Computed values

## an O vacancy with added 2 H near the interface of amorphous Al2O3 on amorphous InGaZn4O7, 2.2 Å into the amorphous InGaZn4O7 from interface 1
HSE06 results
remark: one site in one model; not checked against measurements
binding energy (positive if bound) relative to 2 separate atoms of interstitial H 6.9 Å into the amorphous InGaZn4O7 (Fermi level at the CBM of amorphous InGaZn4O7): -0.95 eV